Simulation summary

Compound & Symmetry & System & Theory & Remark & Result \\
\hline
perovskite (SrTiO$_3$)_4 containing 1 substitutional Zr at Ti positions & - & (111) film at -2% biaxial strain, space group P1 & r2SCAN+rVV10 & not checked against measurements; for one orientation of the dopants & largest displacement of O from its ideal site 0.42 Å \\
2H-WSe$_2$ & P6$_3$/mmc & $\mathrm{Cl_{Se}}$–$\mathrm{Vac_{Se}}$ pair, 2H polytype, at the measured lattice, charge +1, atom: Se with 3 W at 2.52 to 2.53 Å and 1 Cl at 3.25 Å, 3.2 Å from the defect & HSE06 ΔSCF on r2SCAN geometries & such values missed their lab check, which had only other elements & core-level Se 3d binding-energy shift (relative to the perfect crystal) 0.50 eV \\
sublimation 1/2 Cu2(iPr-guan)2(s) → CuC9H20N3(g) & - & molecular crystal, space group C2221, 2 formula units per primitive cell & rev-vdW-DF2 & this method missed its lab check on differences between like compounds; this functional's sublimation energies depend on the pseudopotentials & static sublimation energy (no vibrations) 287.9 kJ/mol; sublimation enthalpy at 298 K 281.2 kJ/mol \\
amorphous InGaZnO_x (In/Ga/Zn molar ratio 4/1/1) & - & O atom (bonded to 1 In and 2 Zn; 1.57 Å from the defect) at interstitial H (charge +1; as a hydroxyl; nearest metals Zn at 2.2 Å, Zn at 2.3 Å, In at 2.7 Å, In at 2.7 Å and In at 2.8 Å) & HSE06 on r2SCAN geometries & such values missed their lab check; a learned potential made the glass; includes a lasting rearrangement of the glass & quadrupole coupling C_Q of ¹⁷O -3.97 MHz \\